Calculated properties

tetragonal WCo$_{2}$Al (P4/mmm, No. 123), (1 1 0) surface plane, 9.6 Å film
functional: DFT-HSE06
remark: doubtful: it includes the strain energy of another functional's geometry
surface energy: 3.26 J/m2

tetragonal ZrPd$_{2}$Cu (I4/mmm, No. 139), (1 0 0) surface plane, 3.9 Å film
functional: r²SCAN+rVV10
workfunction: 4.25 eV

BeZnGe2N4 (I-4), Ga substituting for Ge (site 2 of 2), 1 in 10
functional: DFT-r2SCAN
length of lattice vector a: 4.357 Å
c lattice constant: 8.649 Å
⟨d$_{NN}$⟩ (dopant site, 4-fold coordination): 1.943 Å
volumetric strain based on volume per atom: 0.245 %

monoclinic Ti$_{2}$IrGe$_{2}$ (C2/m, No. 12)
functional: DFT-r2SCAN
near-Fermi-level density of states (DOS, window half-width ≈ 0.2 eV): 0.558 states/eV per atom

Bi2Sb4SeTe8 (Cm), sheet, 1 layer
functional: PBEsol+D3
remark: doubtful: it includes the strain energy of another functional's geometry
formation enthalpy: -0.07 eV per atom

Zr$_{2}$NbSe$_{6}$, nanosheet
functional: DFT-HSE06
workfunction: 5.14 eV

hexagonal TiNi$_{2}$ (P6$_{3}$/mmc, No. 194), (10$\bar{1}$0) surface plane, 12.2 Å film
functional: HSE03
workfunction: 4.06 eV

CoSn2 (I4/mcm), Zn substituting for Co, 1 in 8
functional: DFT-r2SCAN
near-Fermi-level density of states (DOS, window half-width ≈ 0.4 eV): 0.490 states/eV per atom

trigonal YbCdGe (P31m, No. 157), indium incorporated on the cadmium sublattice (InCd), 1 in 9
functional: MACE-MPA-0 (machine-learned potential)
substitution energy E$_{sub}$: 0.06 eV

cubic NpO$_{2}$ (Fm$\bar{3}$m, No. 225), (1 1 0) surface plane, 5.6 Å film
functional: DFT-PBEsol
surface energy: 1.40 J/m2

tetragonal Fe$_{2}$Al (I4/mmm, No. 139)
functional: DFT-r2SCAN
magnetization M: 1.64 μ_B/atom

monoclinic YRuAl$_{11}$ (C2/m, No. 12), lutetium incorporated on the yttrium sublattice (LuY), 1 in 4
functional: DFT-r2SCAN
near-Fermi-level density of states (DOS, window half-width ≈ 0.4 eV): 0.389 states/eV per atom

trigonal ordered Cs$_{0.5}$Na$_{2.5}$Bi (P3m1, No. 156)
functional: DFT-PBEsol
lowest optical phonon frequency at Γ (imaginary shown as negative): 25.24 cm^-1

monoclinic PdSnSe$_{4}$ (C2/m, No. 12), arsenic incorporated on the selenium sublattice (AsSe) (next to 2 Pd and 1 Sn), 1 in 24
functional: HSE06+D3(BJ)
substitution energy E$_{sub}$: 0.88 eV

orthorhombic ordered BaSe$_{0.25}$Te$_{0.75}$ (Cmmm, No. 65), antimony incorporated on the selenium sublattice (SbSe), 1 in 4
functional: PET-OMat-S (machine-learned potential)
substitution energy E$_{sub}$: 2.59 eV

AuCu3-type ScGa$_{3}$, cadmium incorporated on the gallium sublattice (CdGa), 1 in 24
functional: DFT-PBEsol
near-Fermi-level density of states (DOS, window half-width ≈ 0.4 eV): 0.343 states/eV per atom